r2SCAN+rVV10 gives anatase TiO2 with 1 Al for Ti and 1 Sb for Ti in 16 formula units (lowest arrangement found, stress-free, space group Pmm2) (remark: not checked against measurements) a largest oxygen shift from the ideal position of 0.08 angstrom.
r2SCAN+rVV10 predicts that perovskite SrTiO3 with 2 Ga for Ti and 1 O vacancy in 8 formula units (lowest arrangement found, stress-free, space group Pmm2) (remark: not checked against measurements; its symmetry isn't settled) has a largest oxygen shift from the ideal position of 0.20 angstrom.
r2SCAN+rVV10 predicts that perovskite-type SrTiO3 with 2 Nb on the Ti sublattice and 1 vacancy on the Sr sublattice per 4 formula units (lowest arrangement found, stress-free, space group C2) (remark: not checked against measurements) has a largest oxygen shift from the ideal position of 0.22 angstrom.
r2SCAN+rVV10 predicts that perovskite CaTiO3 with 7 Sn for Ti in 8 formula units (one quasi-random cell, stress-free, space group P-1) (remark: not checked against measurements) has a largest oxygen shift from the ideal position of 0.64 angstrom.